DFT results

| formula | symmetry | theory | result |
|---|---|---|---|
| RuAl₂O₅ | C2/c | r2SCAN+U | calculated minimum vertical gap between the valence and conduction bands 2.16 eV |
| WIrAg₂O₆ | C2 | r²SCAN | heat of formation -1.1 eV per atom |